| Crystal | Space group | Case | Method | Result |
|---|---|---|---|---|
| Ti5Ru intermetallic | P4/mmm, #123 | - | PBEsol | K_0 138 GPa |
| Co5Pd2 intermetallic | C2/m, #12 | - | r2SCAN | a-axis length 8.520 Å; cell length b 2.605 Å; unit-cell parameter c 7.678 Å; mass per unit volume 9.920 g/cc; nearest-neighbor distance averaged over all atoms 2.477 Å; ∠(a, c) of the conventional cell 94.40 deg |
| Ca3LaPt8 intermetallic | P1, #1 | neutral missing Ca atom (next to 3 Ca, 1 La and 12 Pt), 36-atom simulation cell | PBEsol | density of states N(E) averaged over approximately E_F ± 0.4 eV 0.581 states/eV per atom |
| Ta8CuN9 | R3m | close pair | r2SCAN | density of states N(E) averaged over approximately E_F ± 0.4 eV 0.244 states/eV per atom; pair interaction energy (negative = attractive) -1.078 eV |